DFT results

We ran DFT (r2SCAN) on a neutral Ti vacancy (VTi) in Ti8Ru13Ge7 [R3m] (titanium chemical potential at its upper limit) and found that its E_form is -0.2 eV.

We ran hybrid DFT (HSE06) on Cs3TaP8 [I4/mcm] and found that its theoretical min. direct gap is 2.12 eV and its theoretical Eg (with SOC) is 2.04 eV.

We ran DFT (r2SCAN) on Cs2Mg2(SO4)3 [P2_13] and found that its bulk modulus B is 61 GPa.

We ran DFT (r2SCAN) on TiMoC2 [I4_1/amd] and found that its net spin moment is 0.0 μ_B/atom.

We ran DFT (r2SCAN) on Sr4La5In5Ta2O24 [P-1] and found that its mean atomic volume is 14 A^3/atom.

We ran DFT (r2SCAN) on a neutral Ti vacancy (VTi) in TiNiRh2 [P6_3/mmc] and found that its change in net magnetic moment per vacancy is 0.79 Bohr magnetons.

We ran r²SCAN+rVV10 on LiPtPb [F-43m] and found that its enthalpy of formation is -0.3 eV per atom.

We ran r²SCAN+rVV10 on KSc3O5 [P2_1/m] and found that its mean atomic volume is 14 A^3/atom.

We ran DFT-PBEsol on Hf17Ge18 [P21] and found that its mean atomic volume is 18 A^3/atom.

When LaNbO4 [Pbcn] is calculated with r²SCAN+rVV10, the net spin moment is 0.0 μ_B/atom.

We ran r²SCAN+rVV10 on NaPrTe2 [I4_1/amd] and found that its shear modulus μ is 22 GPa and its E-modulus is 55 GPa.

We ran r²SCAN+rVV10 on NaLiTe [Pnma] and found that its density is 3.62 g/cm³, its decomposition energy (negative if stable) is -25 meV per atom and its crystal binding energy relative to isolated atoms is 2.92 eV per atom.